First-principles data

[DD-RSH-CAM] HfO2 (P42/nmc), vanadium (V, which isn't a vacancy) on Hf's site (remark: less sure for a partly filled d or f shell; a charge may not be stable; this method missed its lab check): donor level (+/0) above E_v = 2.76 eV, donor level (+/0) below E_c = 4.59 eV, acceptor level (0/-) above E_v = 2.97 eV, acceptor level (0/-) below E_c = 4.38 eV
[HSE] Ga vacancy near the interface between Al2SiO5 and GaN(0001), interface 1: Ga-polar GaN(0001) against Al2SiO5, site 6.1 Å into GaN with 4 N neighbours (remark: one site in one model; the defect moves or rebonds away from this site; a broken-symmetry spin state; this method missed its lab check): effective correlation energy U for defect charge q = +1 = -0.28 eV
[r²SCAN+rVV10] (0001) surface of β-Si3N4 bearing 6.0 NH2 and 6.0 NH per square nanometer, band of the wag of NH2 bonded to Hf and Si (the 2nd highest in wavenumber of 3 such; one mode per cell) at the reacting site after the step N-H* + HfCl4 → N-HfCl3* + HCl, cell area 1.5 nm² (remark: such values missed their lab check in r2SCAN+rVV10; the product may have lower forms): harmonic wavenumber = 904 cm^-1
[r²SCAN] TaP (I41md, No. 109), cleavage fracture on (001) planes, in the NbAs structure (remark: this method missed its lab check; r2SCAN probably overstates the clean faces' magnetism; the clean faces are a reconstruction, which may need heat to form; leaves out plastic flow and lattice trapping): Griffith K_Ic for the least tough crack-front direction = 1.02 MPa m^0.5, Griffith fracture toughness K_Ic (max. over crack front orientations) = 1.03 MPa m^0.5
[r²SCAN+rVV10] polar orthorhombic (Pca21) HfO2 with La on 6.25% of the cation sites and compensating vacancies on 1.56% of the O sites, ε = 0% (biaxial), (001) film, Hf30La2O63 SQS supercell, uniform P reversal, oxygen moving across the cation planes via a Pbcm structure (remark: this method missed its lab check; real films switch at far lower fields): intrinsic switching field from the maximum slope of the energy path, forward = 17.9 MV/cm, backward intrinsic coercive field (maximum-slope estimate from the switching path) = 17.5 MV/cm
[HSEsol] 2H-AlN, Al-site Y next to Al-site Sc, most stable geometry for each charge state (remark: the pair may not be bound; not checked against measurements): ΔV_rel (q = +1, E_F = E_V) = 18.3 Å³, relaxation volume for q = +1, E_F at the CBM = 25.1 Å³, slope of defect formation energy vs. (001) biaxial tensile strain, charge state +1, Fermi level at VBM = -378 meV/%, strain sensitivity of the defect formation energy under [100] uniaxial tensile stress, signed minimum over orientations (q = +1, Fermi level at VBM) = -143 meV/%, strain coefficient of the formation energy (tension positive) for uniaxial loading along [100] with free lateral relaxation, most positive over orientations, charge +1, Fermi level at E_V = -121 meV/%
[r²SCAN on HSE06 geometries] 4H-SiC (P63mc, No. 186), H interstitial next to Si-site vanadium, 4H polytype, charge 0, spin 1, on the quasi-cubic site of Si, about Cs symmetry, nucleus: V with 1 H at 1.74 Å and 5 C at 1.97 to 2.54 Å, part of the defect and with the most spin: Voronoi spin population of the atom = 1.709 electrons
[optB86b-vdW on r²SCAN geometries] Ti2AlC (P63/mmc, No. 194), Nb hopping between interstitial positions (remark: not checked against measurements): in-plane migration barrier, (001) plane = 0.44 eV, formation energy of the highest transition state for Nb migration, referenced to bulk Nb = 2.54 eV, ΔE (true interstitial − most stable form, on a host atom's site) = 0.18 eV, activation energy for migration as a true interstitial, with no stop on a host atom's site = 0.83 eV
[r²SCAN] B3 AlAs, As-site Te next to Al-site Be, charge 0, atom: Al with 3 As at 2.44 Å and 1 Te at 2.67 Å, 2.7 Å from the defect: net Bader charge on Al in the ground state = 1.97 e, shift in the QTAIM atomic charge of Al from its value in the defect-free crystal = -0.02 e
[RPBE on r²SCAN geometries] Ta4N5 (I4/m, No. 87), In hopping between interstitial positions (remark: not checked against measurements; a lower path may be missing): energy barrier for migration parallel to [001] = 4.03 eV, upper bound on the barrier to 3D long-range migration, E_m = 4.65 eV, formation energy of the highest transition state for In migration, referenced to bulk In = 9.13 eV
[r²SCAN] ZB InP, P-site C next to P-site C, charge +2, Cs symmetry, local vibrational mode: the 5th highest of 5, in a phonon gap (remark: its lab check passed, but had no case like this): harmonic wavenumber = 190 cm^-1, harmonic frequency with both ¹²C atoms of the defect replaced by ¹³C = 187 cm^-1
[ωB97M-V//ωB97X-D3(BJ)] RhF6 + CH3OH → Rh(CH3O)F5 + HF (gas-phase protonolysis) (remark: this method missed its lab check on activation energies; spin-contaminated; part of the path wasn't followed, so the barrier may be higher): enthalpy of activation at 298 K (doublet pathway, from separated reactants) = 5.9 kJ mol⁻¹